DFT results

With HSE06, we obtain for chlorine substituting for fluorine (ClF) (site 2 of 3) in cryolite-type sodium hexafluoronickelate(III) (on 1 of 24 sublattice sites) a relative change in volume per atom of 3.234 %. Calculations on rhenium substituting for titanium (ReTi) in titanium trisulfide (space group P2_1/m, No. 11) (on 1 of 8 sublattice sites) with r2SCAN+D3(BJ) (remark: doubtful) yield a relative change in volume per atom of -0.597 %. Calculations on Mn substituting for V in B2 VRu (space group Pm-3m) (1 in 16) with r²SCAN (remark: doubtful: the cells may be in different spin or electronic states, so their differences needn't come from the stated change) yield a relative change in volume per atom of 1.000 %. Calculations on bismuth substituting for niobium (BiNb) in F6NbPb (space group Fm-3m, No. 225) (on 1 of 4 sublattice sites) with r²SCAN (remark: doubtful: the cells may differ in a second way, such as a distortion that only some of them made, so their differences needn't come from the stated change) yield a relative change in volume per atom of -0.372 %.